{"formula": "triclinic Ag5Al3", "sg": "No. 1", "xc": "r²SCAN", "average Ag Bader charge [e]": -0.53, "average Al Bader charge [e]": 0.88}
{"formula": "tetragonal Cu2O (dicopper oxide)", "sg": "No. 141", "xc": "r²SCAN", "heat of formation [eV per atom]": -0.4, "experimental value": "Cu2O (cuprite, Pn-3m): formation enthalpy -168.6 kJ/mol (298 K)"}
{"formula": "Na2CdTe2", "sg": "Ibam", "xc": "r2SCAN+rVV10", "nearest-neighbour Cd–Te distance [angstrom]": 2.86, "nearest-neighbour Na–Te distance [angstrom]": 3.10}
{"formula": "tetragonal AgAu7Al2", "sg": "No. 139", "xc": "r²SCAN", "K0 [GPa]": 125}
{"formula": "rhombohedral YZr3Co8", "sg": "No. 160", "xc": "r²SCAN", "local magnetic moment on Y [μ_B]": -0.25}
{"formula": "ScMoF6", "sg": "Fm-3m", "xc": "r2SCAN+U", "average Sc Bader charge [e]": 2.28, "average Mo Bader charge [e]": 2.25, "average F Bader charge [e]": -0.76}
{"formula": "monoclinic La2FePdO6", "sg": "No. 12", "xc": "r2SCAN+U", "elastic shear modulus [GPa]": 49.0, "Young's modulus [GPa]": 133, "lateral contraction ratio ν": 0.36, "ρ [g cm⁻³]": 7.03, "bulk modulus [GPa]": 157, "universal anisotropic index": 1.7}
{"formula": "monoclinic Sr3Ca7Pt4", "sg": "No. 12", "xc": "r²SCAN", "mean atomic volume [A^3/atom]": 30}